PBEsol predicts that tetragonal HfNbN (space group P4/nmm) has a lowest optical phonon at the zone centre (negative if imaginary) of 121.3 cm⁻¹.
PBEsol predicts that Ag15P4S16Cl3 (space group I-43d) (+3% biaxial strain in the (110) plane) has a lowest optical phonon at the zone centre (negative if imaginary) of 21.54 cm⁻¹.
PBEsol predicts that tetragonal MgTaOs<sub>2</sub> (space group P4/mmm) has a lowest optical phonon at the zone centre (negative if imaginary) of 112.0 cm⁻¹, a reflectance at 589 nm of 51.84 %, a refractive index at 589 nm of 4.733, an extinction coefficient at 589 nm of 2.538, a refractive index at 193 nm of 1.457 and an extinction coefficient at 193 nm of 2.873.
r²SCAN gives β-BaCu<sub>2</sub>S<sub>2</sub> (-0.75% axial strain in the [110] direction) (remark: doubtful: the differences between the cells may be largely numerical noise or rounding) a lowest optical phonon at the zone centre (negative if imaginary) of 71.94 cm⁻¹.
PET-OMat-S (machine-learned potential) gives tetragonal CrPt<sub>4</sub>AuP (space group P4/mmm) a lowest optical phonon at the zone centre (negative if imaginary) of 51.23 cm⁻¹.
PBEsol predicts that tetragonal Sc<sub>2</sub>PdGa<sub>2</sub> (space group P4/mbm) has a lowest optical phonon at the zone centre (negative if imaginary) of 80.74 cm⁻¹.
PET-OMat-S (machine-learned potential) predicts that MgNi2Zn3Si2 (space group P3m1) has a lowest optical phonon at the zone centre (negative if imaginary) of 93.48 cm⁻¹.
MACE-MPA-0 (machine-learned potential) gives LaAl4ScO9 (space group Cm) a lowest optical phonon at the zone centre (negative if imaginary) of -50.37 cm⁻¹.